DFT results

β-Si3N4(0001) with 6.0 NH2 and 6.0 NH per nm², after adsorbing 4.0 HF per nm², 1.50 nm² cell by r2SCAN+rVV10 → mean Bader charge (added F held by hydrogen bonds alone) -0.81 e
Si(110) terminated with 1 ML H (one per top Si atom) and carrying an extra 1.6 H/nm², 1.25 nm² cell by r2SCAN+rVV10 (remark: a rebuilt layer, which a real surface needn't reach) → mean Bader charge (added H bonded to 1 Si) -0.68 e, mean H-Si bond length (added H bonded to 1 Si) 1.493 Å
bare HfO$_2$(001) (monoclinic, rearranged, 11.4 HBr adsorbed per nm²), 1.05 nm² cell by r2SCAN+rVV10 (remark: a rebuilt layer, which a real surface needn't reach) → mean Bader charge (added H bonded to 1 O) 0.62 e, mean H-O bond length (added H bonded to 1 O) 0.985 Å
rearranged OH-bearing amorphous Al$_2$O$_3$ surface at an adsorbed HF coverage of 1.8 nm⁻², 1.11 nm² cell by r2SCAN+rVV10 (remark: a rebuilt layer, which a real surface needn't reach; one patch of a glass that a learned potential made) → mean Bader charge (added F bonded to 1 Al) -0.89 e, mean F-Al bond length (added F bonded to 1 Al) 1.675 Å
initially bare cubic TaN(100), after replacing 7.8 N per nm² by O, 0.77 nm² cell by r2SCAN+rVV10 (remark: a rebuilt layer, which a real surface needn't reach; the starting surface has a lower form) → mean Bader charge (added O bonded to 2 Ta) -1.16 e, mean O-Ta bond length (added O bonded to 2 Ta) 1.928 Å
AlN(10-10), with one NH2 on each top Al and one H on each top N, after adsorbing 6.5 HCl per nm², 0.93 nm² cell by r2SCAN+rVV10 → mean Bader charge (added H bonded to 1 N) 0.45 e, mean H-N bond length (added H bonded to 1 N) 1.032 Å
MgO(100) (initially clean) + 17.0 HF(ads) per nm², 1.41 nm² cell by r2SCAN+rVV10 (remark: a rebuilt layer, which a real surface needn't reach) → mean Bader charge (added H bonded to 1 O) 0.62 e, mean H-O bond length (added H bonded to 1 O) 0.973 Å
bixbyite-type In$_2$O$_3$(111) with 10.1 HBr per nm² adsorbed on the clean surface, 1.78 nm² cell by r2SCAN+rVV10 (remark: a rebuilt layer, which a real surface needn't reach) → mean Bader charge (added H bonded to 1 O) 0.61 e, mean H-O bond length (added H bonded to 1 O) 0.986 Å
O-adsorbed Pt(111) (θ = 30.0 O/nm², initially adsorbate-free surface), 0.80 nm² cell by r2SCAN+rVV10 (remark: a rebuilt layer, which a real surface needn't reach; r2SCAN+rVV10's magnetism here may be an artefact) → mean Bader charge (added O bonded to 3 Pt) -0.79 e, mean O-Pt bond length (added O bonded to 3 Pt) 2.052 Å
HCl/SnO$_2$(110) (rutile, 2.3 molecules nm⁻² adsorbed on the clean surface), 1.29 nm² cell by r2SCAN+rVV10 (remark: sensitive to the slab's thickness) → mean Bader charge (added Cl bonded to 1 Sn) -0.61 e, mean Cl-Sn bond length (added Cl bonded to 1 Sn) 2.398 Å
initially clean (10-10) facet of wurtzite-phase ZnO with HF adsorbed to an areal density of 8.9 × 10¹⁴ cm⁻², 1.34 nm² cell by r2SCAN+rVV10 (remark: a rebuilt layer, which a real surface needn't reach) → mean Bader charge (added H bonded to 1 O) 0.64 e, mean H-O bond length (added H bonded to 1 O) 0.981 Å
initially bare Cu(100), after adsorbing 1.0 O per nm², 1.01 nm² cell by r2SCAN+rVV10 → mean Bader charge (added O bonded to 4 Cu) -1.08 e, mean O-Cu bond length (added O bonded to 4 Cu) 1.965 Å
hydroxylated monoclinic ZrO2(-111), with 4.5 bridging OH per nm², after replacing 1.5 OH per nm² by Cl, 1.33 nm² cell by r2SCAN+rVV10 → mean Bader charge (added Cl bonded to 1 Zr) -0.74 e, mean Cl-Zr bond length (added Cl bonded to 1 Zr) 2.599 Å
HF/TiO$_2$(110) (rutile, 5.2 molecules nm⁻² adsorbed on the clean surface), 1.15 nm² cell by r2SCAN+rVV10 (remark: a rebuilt layer, which a real surface needn't reach; sensitive to the slab's thickness) → mean Bader charge (added F bonded to 2 Ti) -0.72 e, mean F-Ti bond length (added F bonded to 2 Ti) 1.988 Å
Cl-adsorbed Al(110) (θ = 1.1 Cl/nm², initially adsorbate-free surface), 0.90 nm² cell by r2SCAN+rVV10 → mean Bader charge (added Cl bonded to 1 Al) -0.85 e, mean Cl-Al bond length (added Cl bonded to 1 Al) 2.147 Å
α-cristobalite SiO$_2$(101) with an initial single-silanol density of 4.9 nm⁻², following HF adsorption at 3.7 nm⁻², 1.63 nm² cell by r2SCAN+rVV10 → mean Bader charge (added H bonded to 1 O) 0.63 e, mean H-O bond length (added H bonded to 1 O) 0.975 Å